Simulation summary

Calculations on CaPd2Sb2 (space group No. 139) with r2SCAN yield a nearest neighbours (Pd–Sb) of 2.65 Å and a nearest neighbours (Ca–Sb) of 3.51 Å.
With r2SCAN, we obtain for Ca4InBi (space group P4/mmm) a nearest neighbours (Ca–In) of 3.24 Å and a nearest neighbours (Ca–Bi) of 3.35 Å.
With r2SCAN+rVV10, we obtain for CaI5LiRb2 (space group No. 36) a nearest neighbours (Li–I) of 2.66 Å, a nearest neighbours (Ca–I) of 3.07 Å and a nearest neighbours (Rb–I) of 3.55 Å.
With r2SCAN, we obtain for Ca6Sr5 (space group No. 71) a nearest neighbours (Ca–Ca) of 3.73 Å and a nearest neighbours (Sr–Ca) of 3.76 Å.
Calculations on GaNaP2S6 (space group No. 43) with r2SCAN yield a nearest neighbours (P–S) of 2.02 Å, a nearest neighbours (Ga–S) of 2.42 Å and a nearest neighbours (Na–S) of 2.89 Å.
Calculations on Bi2Na3Se6V (space group No. 12) with r2SCAN+rVV10 yield a nearest neighbours (V–Se) of 2.62 Å, a nearest neighbours (Bi–Se) of 2.91 Å and a nearest neighbours (Na–Se) of 2.92 Å.
Calculations on Br3CsLi2 (space group No. 71) with r2SCAN+rVV10 yield a nearest neighbours (Li–Br) of 2.52 Å and a nearest neighbours (Cs–Br) of 3.63 Å.
Calculations on C6H7NO3S (space group No. 29) with r2SCAN+rVV10 yield a nearest neighbours (H–N) of 1.03 Å, a nearest neighbours (C–H) of 1.08 Å, a nearest neighbours (C–C) of 1.39 Å and a nearest neighbours (O–S) of 1.45 Å.
Calculations on AsO3Tl (space group No. 163) with r2SCAN+rVV10 yield a nearest neighbours (As–O) of 1.84 Å and a nearest neighbours (Tl–O) of 2.48 Å.
Calculations on Y2IrSb (space group Amm2) with r2SCAN yield a nearest neighbours (Y–Ir) of 2.82 Å and a nearest neighbours (Ir–Sb) of 2.87 Å.
With r2SCAN, we obtain for Cs2F7Ta (space group No. 15) a nearest neighbours (Ta–F) of 1.95 Å and a nearest neighbours (Cs–F) of 2.92 Å.
With r2SCAN, we obtain for Ni2Pd4P3 (space group Amm2) a nearest neighbours (Ni–P) of 2.24 Å and a nearest neighbours (Pd–P) of 2.37 Å.
With r2SCAN+U, we obtain for UNpCl6 (space group R-3) a nearest neighbours (Np–Cl) of 2.76 Å and a nearest neighbours (U–Cl) of 2.78 Å.
Calculations on Br8Ca3Li2 (space group No. 64) with r2SCAN+rVV10 yield a nearest neighbours (Li–Br) of 2.51 Å and a nearest neighbours (Ca–Br) of 2.83 Å.
With r2SCAN, we obtain for Fe2GeLaSi (space group No. 107) a nearest neighbours (Fe–Si) of 2.42 Å, a nearest neighbours (Fe–Ge) of 2.50 Å and a nearest neighbours (La–Ge) of 3.15 Å.
Calculations on Ca5Rh3 (space group No. 193) with r2SCAN yield a nearest neighbours (Ca–Rh) of 2.86 Å.
Calculations on ErPrS3 (space group No. 11) with r2SCAN yield a nearest neighbours (Er–S) of 2.61 Å and a nearest neighbours (Pr–S) of 2.85 Å.
With r2SCAN, we obtain for F5ScZn (space group No. 15) a nearest neighbours (Zn–F) of 1.90 Å and a nearest neighbours (Sc–F) of 1.99 Å.
With r2SCAN+rVV10, we obtain for O3PdTe (space group No. 12) a nearest neighbours (Te–O) of 1.91 Å and a nearest neighbours (Pd–O) of 1.99 Å.
Calculations on Hf5N4 (space group No. 87) with r2SCAN yield a nearest neighbours (Hf–N) of 2.20 Å.
With r2SCAN+rVV10, we obtain for HfSe8Zr3 (space group No. 166) a nearest neighbours (Hf–Se) of 2.67 Å and a nearest neighbours (Zr–Se) of 2.69 Å.
With r2SCAN, we obtain for C2GaMn4Si (space group No. 187) a nearest neighbours (Mn–C) of 1.96 Å, a nearest neighbours (Mn–Si) of 2.52 Å and a nearest neighbours (Mn–Ga) of 2.64 Å.
Calculations on Ca3Co8P8Y (space group No. 123) with r2SCAN yield a nearest neighbours (Co–P) of 2.22 Å, a nearest neighbours (Ca–P) of 2.98 Å and a nearest neighbours (Y–P) of 2.98 Å.
With r2SCAN, we obtain for NNbTi3 (space group No. 12) a nearest neighbours (Ti–N) of 2.04 Å and a nearest neighbours (Ti–Nb) of 2.62 Å.
Calculations on LiNiScSi (space group No. 216) with r2SCAN yield a nearest neighbours (Li–Sc) of 2.57 Å, a nearest neighbours (Li–Si) of 2.57 Å and a nearest neighbours (Sc–Ni) of 2.57 Å.
With r2SCAN, we obtain for primitive tetragonal B4LuRh4 a nearest neighbours (B–B) of 1.80 Å, a nearest neighbours (Rh–B) of 2.18 Å and a nearest neighbours (Lu–Rh) of 2.92 Å.
Calculations on AuCeO (space group No. 129) with r2SCAN yield a nearest neighbours (Ce–O) of 2.33 Å and a nearest neighbours (Au–Au) of 3.09 Å.
With r2SCAN, we obtain for Cu4Mg2Sr (space group No. 140) a nearest neighbours (Cu–Cu) of 2.47 Å, a nearest neighbours (Mg–Cu) of 2.65 Å and a nearest neighbours (Sr–Cu) of 3.28 Å.
Calculations on Ca3Rh2As4 (space group C2/m) with r2SCAN yield a nearest neighbours (Rh–As) of 2.43 Å and a nearest neighbours (Ca–As) of 2.98 Å.
Calculations on C10H12Br7Mo3S8 (space group No. 2) with r2SCAN+rVV10 yield a nearest neighbours (C–H) of 1.09 Å, a nearest neighbours (C–C) of 1.37 Å, a nearest neighbours (C–S) of 1.72 Å and a nearest neighbours (Mo–Br) of 2.60 Å.
Calculations on Co5Ir6V (space group No. 71) with r2SCAN yield a nearest neighbours (Co–Ir) of 2.57 Å and a nearest neighbours (V–Ir) of 2.60 Å.
With r2SCAN+U, we obtain for CoMgNi4O8 (space group No. 2) a nearest neighbours (Co–O) of 1.86 Å, a nearest neighbours (Ni–O) of 1.87 Å and a nearest neighbours (Mg–O) of 2.07 Å.